{"formula": "amorphous In-Ga-Zn oxide (In:Ga:Zn = 1:3:6)", "case": "O atom (bonded to 1 Ga and 2 Zn; 2.74 Å from the defect) at interstitial H (charge +1; as a hydroxyl; nearest metals Zn at 2.3 Å, Ga at 2.5 Å, Ga at 2.6 Å, Zn at 2.7 Å and Ga at 3.1 Å)", "xc": "LAK on r²SCAN geometries", "remark": "such values missed their lab check; a learned potential made the glass", "quadrupole coupling C_Q of ¹⁷O [MHz]": 4.78}
{"formula": "In-Ga-Zn oxide (amorphous, 3:1:1 metal atomic ratio)", "case": "Zn atom (neighbours O at 1.94, 1.95 and 1.99 Å; H at 1.70 Å; nearest metal In at 3.04 Å; 1.7 Å from the defect) at an O vacancy holding one H (charge -1; as H on metal; the missing O was bonded to 2 In and 2 Zn; nearest metals Zn at 1.8 Å, Zn at 1.9 Å, In at 2.1 Å, In at 2.6 Å and Zn at 3.7 Å)", "xc": "DFT-r2SCAN", "remark": "not checked against measurements; a learned potential made the glass; it may ionize in a larger cell; metals trap two of the electrons, and in HSE06 such forms are almost never as stable as charge +1; without the cell's charged background, about 0.2 eV higher per unit of positive charge; with the core hole its sign may differ", "initial-state Zn 1s binding-energy shift (relative to its element's mean in the defect-free film) [eV]": 0.67, "initial-state Zn 1s binding-energy shift (relative to the same atom without the defect) [eV]": 0.79}
{"formula": "gas-phase dissociative electron attachment e⁻ + YCl2(OtBu) → YCl(OtBu)⁻ + Cl", "xc": "CCSD(T)//ωB97X-D3(BJ)", "remark": "not checked against measurements", "thermochemical threshold energy at 0 K [eV]": 4.01}
{"formula": "InP (F-43m) with 6.25% of the P atoms replaced by Sn (1.2×10²¹ cm⁻³)", "case": "neutral dopants in a periodic supercell, lattice constants fixed at the undoped r2SCAN+rVV10 values, without SOC", "xc": "LAK on r²SCAN geometries", "remark": "not checked against measurements; its carriers are neither clearly free nor bound; the valence band edge is ill-defined", "calculated mean energy of the impurity band in the gap (above the valence band edge) [eV]": 0.18, "calculated bottom of the impurity band in the gap (above the valence band edge) [eV]": -0.09, "calculated top of the impurity band in the gap (above the valence band edge) [eV]": 0.48, "filling of the impurity band in the gap [%]": 76, "share on Sn of the impurity band in the gap [%]": 27, "share on Sn's neighbors of the impurity band in the gap [%]": 22}
{"formula": "adsorbate-free hexagonal-phase La2O3(0001)", "case": "ordered monolayer of the phosphonic acid C12H27O3P (R-PO(OH)2 → RPO3H* + H*, R = dodecyl, H* on a surface anion), 3.74 × 10¹⁴ molecules/cm², 2 per cell", "xc": "rev-vdW-DF2", "remark": "this kind of calculation missed its lab check; such changes were mostly too negative; protons moved, so the layer isn't quite the equation's product; includes a rearrangement of the surface", "change in work function on coating (the step in the vacuum level, with no band bending) [eV]": -0.23}
{"formula": "hexagonal GaN", "case": "sulfur–calcium complex (S_N–Ca_Ga), charge 0, atom: Ga with 3 N at 1.91 to 1.93 Å and 1 S at 2.23 Å, 2.2 Å from the defect", "xc": "PBEsol ΔSCF on r²SCAN geometries", "remark": "such values missed their lab check, which had only other elements", "core-level Ga 2p binding-energy shift (relative to the perfect crystal) [eV]": 0.35}
{"formula": "outward S diffusion at the Si/Ti-terminated (131) facet of C54-TiSi2", "case": "axes a < b < c, 1.4 S atoms/nm², from its most stable site 2.15 to 4.3 Å deep to that on the surface", "xc": "BEEF-vdW on rescaled rev-vdW-DF2 geometries", "remark": "not checked against measurements; a host atom moved far off its site; metastable, as a structure with a displaced host atom lies over 1 eV lower; a lower minimum on the inner side makes the barrier from there higher; the saddle leads to a state with a displaced host atom; not the effective barrier, as the route passes a lower minimum that would trap the atom", "energy of the saddle point relative to the starting site (without zero-point energy) [eV]": 0.23}
{"formula": "monoclinic HfO2", "sg": "P21/c", "case": "Sn on Hf's site next to interstitial Li, charge 0, spin 1/2, about C1 symmetry, nucleus: Sn with 6 O at 2.05 to 2.45 Å and 1 Li at 2.40 Å, part of the defect and with the most spin", "xc": "DFT-HSE06", "remark": "this charge is never the stable one; the isotropic part lacks core polarization", "isotropic ¹¹⁹Sn hyperfine coupling a [MHz]": -24330, "axial ¹¹⁹Sn hyperfine coupling b (A∥ = a + 2b) [MHz]": -110}
{"formula": "2H-WSe2", "sg": "P6_3/mmc, hexagonal", "case": "hydrogen–rhenium complex (H_i–Re_W), 2H polytype, at the measured lattice, charge 0, C2v symmetry, local vibrational mode: the 3rd highest of 3, a bend or wag of H across its bonds to W and W", "xc": "DFT-r2SCAN", "harmonic wavenumber [cm-1]": 871, "harmonic wavenumber (D in place of the defect's H) [cm-1]": 618}
{"formula": "α-quartz SiO2", "case": "tin–arsenic complex (Sn_Si–As_Si), q = 0, S = 1/2, approximately C1 symmetry", "xc": "DD-PBE0 on HSE06 geometries", "remark": "this charge is never the stable one", "net spin on all the As atoms [electrons]": 0.45, "net spin on all the O atoms [electrons]": 0.54, "net spin on all the Si atoms [electrons]": 0.02, "net spin on all the Sn atoms [electrons]": 0.00}
{"formula": "Ar solute at the Σ13 (510)/[001] symmetrical tilt grain boundary of bcc Mo", "case": "area per solute atom of 0.76 nm²", "xc": "DFT-PBEsol", "remark": "only its sign in r2SCAN was checked against measurements", "Rice-Wang change in the work of separation per solute atom (negative if embrittling) (solute left where the cleavage finds it) [eV]": -5.58}
{"formula": "an O vacancy near the interface of amorphous Al2O3 on ZnO(11-20)", "case": "4.2 Å into the amorphous Al2O3 from interface 1, at a site bonded to 3 Al", "xc": "DFT-r2SCAN", "remark": "one site in one model; shallow levels aren't counted; a lower structure may be missing", "stable charge across the gap of ZnO [e]": 2}
{"formula": "amorphous InGaZnO4 surface carrying 6.9 × 10¹⁴ OH/cm²", "case": "band of the bend of OH bonded to Ga and In (the highest in wavenumber of 3 such; one mode per cell) at the reacting site after the step O-H* + O-AlCl2* → (O)2AlCl* + HCl (earlier: AlCl3 monomer binds at O-H and loses Cl as HCl), computational cell 1.2 nm² in area", "xc": "DFT-PBEsol", "remark": "not checked against measurements; one small patch, and a learned potential made the glass; other bonds also changed, which the equation doesn't show; the product may have lower forms; rough, from few k-points", "infrared intensity (per cell, summed over both in-plane directions) [km/mol]": 160}
{"formula": "α-Al2O3", "sg": "R-3c, rhombohedral", "case": "gallium–carbon complex (Ga_Al–C_O), charge +1, spin 1/2, about C1 symmetry, nucleus: C with 1 O at 1.52 Å, 2 Al at 1.94 to 2.04 Å and 1 Ga at 2.01 Å, part of the defect and with the most spin", "xc": "DFT-HSE06", "remark": "this charge is never the stable one", "principal ¹³C hyperfine value (smallest in size) [MHz]": -4.11, "principal ¹³C hyperfine value (middle in size) [MHz]": -7.14, "principal ¹³C hyperfine value (largest in size) [MHz]": 200, "core-polarization part of the isotropic ¹³C hyperfine coupling [MHz]": -77.2}
{"formula": "In-Ga-Zn oxide (amorphous, 1:3:2 metal atomic ratio)", "case": "O atom (neighbours Ga at 1.80 Å (which has 4 O), Zn at 1.94 Å (4 O), Zn at 1.98 Å (4 O)), quenched, defect-free, sample ID 8", "xc": "DFT-r2SCAN", "remark": "not checked against measurements; a learned potential made the glass", "initial-state O 1s binding-energy shift (relative to its element's mean in the defect-free film) [eV]": -0.26}
{"formula": "amorphous AlN", "case": "reaction Al-N + H2S → Al-SH + H-N of one molecule with one Al-N bond, at one 1.84 Å bond picked for a low transition state, with the attacked Al bonded to 4 N, and the leaving N to 4 Al at angles of 87°, 119° and 125° to the bond, at the transition state", "xc": "r²SCAN+rVV10", "remark": "a learned potential made the glass; other bonds change too; the attacked bond doesn't fully break", "Bader charge of the attacked Al [e]": 2.41, "Bader charge of the leaving N [e]": -2.26, "Bader charge of the molecule's S [e]": -0.46, "Bader charge of the transferred H [e]": 0.09}
{"formula": "vapor-phase conversion of TaCl5 and Ga(CH3)3 into Ta(CH3)Cl4 and Ga(CH3)2Cl by exchange of ligands", "xc": "CCSD(T)//ωB97X-D3(BJ)", "remark": "not checked against measurements", "reaction enthalpy at 298 K [kJ/mol]": -19.7}
{"formula": "Cu", "sg": "Fm-3m", "case": "ordered alloy with Al on 1 of 16 Cu sites, neutral Cu15Al cell of symmetry Im-3m, in tension along [110], other stresses relaxed", "xc": "DFT-PBEsol", "true tensile stress (at 1% tensile strain) [GPa]": 1.42, "true tensile stress (at 2.5% tensile strain) [GPa]": 3.11, "true tensile stress (at 5% tensile strain) [GPa]": 4.82, "true tensile stress (at 6.2% tensile strain) [GPa]": 5.18, "true tensile stress (at 6.9% tensile strain) [GPa]": 5.18, "true tensile stress (at 7.5% tensile strain) [GPa]": 5.23}
{"formula": "gaseous WO2(NEt2)2⁻", "case": "doublet, anion of: bis(diethylamido)dioxotungsten", "xc": "ωB97X-D3(BJ)", "O-W-O angle [degrees]": 117}
{"formula": "the reaction SiHF3* → SiF3* + H* on Pt(111)", "xc": "optB88-vdW//rev-vdW-DF2", "remark": "not checked against measurements", "reaction energy (each species adsorbed separately) [eV]": -1.36}
{"formula": "amorphous indium gallium oxide with an atomic In:Ga ratio of 2:1", "case": "O atom (bonded to 2 In and 1 Ga; 2.90 Å from the defect) at an O vacancy holding one H (charge +1; as H on metal; the missing O was bonded to 2 In and 1 Ga; nearest metals Ga at 1.9 Å, In at 2.1 Å, In at 2.7 Å, In at 3.3 Å and In at 3.5 Å)", "xc": "DFT-r2SCAN", "remark": "not checked against measurements; a learned potential made the glass; without the cell's charged background, about 0.2 eV higher per unit of positive charge; with the core hole its sign may differ", "initial-state O 1s binding-energy shift (relative to its element's mean in the defect-free film) [eV]": 0.16, "initial-state O 1s binding-energy shift (relative to the same atom without the defect) [eV]": 0.19}
{"formula": "wurtzite-type Zn0.67Mg0.33O(0001) capacitor with V-terminated VN(111) electrodes at zero bias", "case": "8 cation planes across the film, ordered cation sublattice with zigzag chains of the minority species, film's in-plane lattice imposed on NaCl-type VN, no domain walls", "xc": "r²SCAN+rVV10", "remark": "this method missed its lab check; an electrode reconstructed; an interface reacted; carriers spilled into the film in r2SCAN+rVV10, so barriers and fields reflect a pinned band edge, not the interface; includes any change in the interface's bonding", "change in the electron barrier on polarization switching (pointing away from the electrode minus toward it) [eV]": -1.80, "effective screening length [Å]": -0.088}
{"formula": "the product complex of the gas-phase ligand exchange SnH3(CH3) + AlH3 → SnH4 + AlH2(CH3)", "case": "singlet", "xc": "PW6B95-D3(BJ)//ωB97X-D3(BJ)", "remark": "not checked against measurements", "enthalpy at 298 K relative to the separated reactants [kJ/mol]": -48.9}
{"formula": "2H-MoSe2 (space group P63/mmc) with Br replacing 2.08% of the Se atoms (6.7×10²⁰ cm⁻³)", "case": "bulk layered structure, periodically repeated neutral impurities, r2SCAN+rVV10 lattice of the pure host, spin-orbit coupling not included", "xc": "LAK on r²SCAN+rVV10 geometries", "remark": "the same calculation in HSE06 missed its lab check", "optical effective mass along c (undoped host with as many electrons in rigid bands) [m_e]": 0.606, "optical effective mass perpendicular to c (undoped host with as many electrons in rigid bands) [m_e]": 0.727}
{"formula": "In-Ga-Zn oxide (amorphous, 3:1:2 metal atomic ratio)", "case": "nearest metal to an H on metal at an O vacancy holding one H (charge -1; with two electrons trapped on metals)", "xc": "HSE06 on r²SCAN geometries", "remark": "such values missed their lab check, which had only other elements; a learned potential made the glass; most sites may ionize in a larger cell; some sites aren't minima in HSE06; some sites include a lasting rearrangement of the glass; most sites are probably less stable than at charge +1", "size of the quadrupole coupling C_Q of ¹¹⁵In (mean over 7 sites where that is In) [MHz]": 247, "size of the quadrupole coupling C_Q of ¹¹⁵In (lowest of 7 sites where that is In) [MHz]": 141, "size of the quadrupole coupling C_Q of ¹¹⁵In (highest of 7 sites where that is In) [MHz]": 373, "scatter (1σ) of the size of the quadrupole coupling C_Q of ¹¹⁵In (over 7 sites where that is In) [MHz]": 82, "size of the quadrupole coupling C_Q of ¹¹⁵In (mean over the 4 sites where it's bonded to 4 O and 1 H) [MHz]": 241, "size of the quadrupole coupling C_Q of ¹¹⁵In (mean over the 3 sites where it's bonded to 5 O and 1 H) [MHz]": 254}
{"formula": "surface reaction COOH* → CO* + OH* on η2 CuAl(001) (Al/Cu termination, b < c < a setting)", "xc": "r²SCAN+rVV10//rev-vdW-DF2", "remark": "not checked against measurements", "reaction energy (each species adsorbed separately) [eV]": -0.10}
{"formula": "interstitial O near the interface of Al2O3 on cation-terminated In0.5Ga0.5As(001)", "case": "6.0 Å into the In0.5Ga0.5As from interface 2, the lower cation-terminated (001) face of In0.5Ga0.5As against Al2O3, bonded to 1 As + 1 Ga + 1 In at charge +2, bonded to 2 Ga + 2 In at charge -2", "xc": "HISS", "remark": "one site in one model; one charge is only metastable; its depth differs with its charge; the same calculation in HSE06 missed its lab check", "transition level above valence band of In0.5Ga0.5As (+1/0) [eV]": -0.03, "transition level above valence band of In0.5Ga0.5As (0/-2) [eV]": 1.33}
{"formula": "bixbyite Y2O3", "case": "nitrogen–calcium complex (N_O–Ca_Y), net charge -1, electron spin 1/2, host Y site with 6 bonds to O averaging 2.28 Å, symmetry close to C1", "xc": "r²SCAN on HSE06 geometries", "net spin on all the Ca atoms [electrons]": 0.03, "net spin on all the N atoms [electrons]": 0.86, "net spin on all the O atoms [electrons]": 0.11, "net spin on all the Y atoms [electrons]": -0.01}
{"formula": "gas-phase dissociative electron attachment e⁻ + MnCp(C2Me2)(CO) → MnCp(CO)⁻ + MeC≡CMe", "case": "C2Me2: 2-butyne", "xc": "ωB97M-V//ωB97X-D3(BJ)", "remark": "not checked against measurements; a ground state's spin is unsure; spin-contaminated", "thermochemical threshold energy at 0 K [eV]": 0.45}
{"formula": "Cu2O", "sg": "Pn-3m", "case": "N on O's site next to Zn on Cu's site, charge 0, C3v symmetry", "xc": "RPBE at r²SCAN's lattice", "mean distance from N to 3 Cu neighbours (for the defect's N) [Å]": 1.812}
{"formula": "clean Si0.75Ge0.25(001)-(2×1) surface", "case": "band of the symmetric P-H stretch of PH2 bonded to Si (one mode per cell) at the reacting site after the step PH3(g) → PH2* + H* (at the two atoms of one dimer (bare Si and bare Si)), computational cell 2.4 nm² in area", "xc": "DFT-PBEsol", "remark": "not checked against measurements; the product may have lower forms", "infrared intensity (per cell, field normal to the surface) [km/mol]": 1.7}
{"formula": "β-Si3N4", "sg": "P63/m", "case": "C on Si's site next to Mg on Si's site, in its lowest form at each charge", "xc": "DFT-r2SCAN", "remark": "not checked against measurements", "transition level above valence band (0/-1) [eV]": 1.12, "pressure coefficient of the transition level's height above the valence band (0/-1) [meV/GPa]": 17, "pressure coefficient of the transition level's depth below the conduction band (0/-1) [meV/GPa]": -2}